Computed values

Formula; Space group; System; Theory; Result
Be4PoTe3; Pmn21; (230) surface; r2SCAN+rVV10; surface formation energy 0.51 J/m²
La2CuPd5S8; Pmmm; -; PBEsol; "modulus of rigidity (G) 37 GPa; tensile modulus 100 GPa"